(101)-oriented alpha-cristobalite SiO2 with 4.9 Q3 Si-OH surface sites per nm², band of the Se-H stretch of SeH bonded to Hf (one mode per cell) at the reacting site after the step O-HfCl3* + H2Se → O-HfCl2(SeH)* + HCl (earlier: HfCl4 binds at O-H and loses Cl as HCl), 1.6 nm² cell | r2SCAN+rVV10 (remark: such values missed their lab check in r2SCAN+rVV10; the product may have lower forms) | harm. freq.: 2416 cm^-1 | anharmonic wavenumber estimated from a Morse potential: 2325 cm^-1 | harmonic wavenumber with deuterium substituted for hydrogen: 1719 cm^-1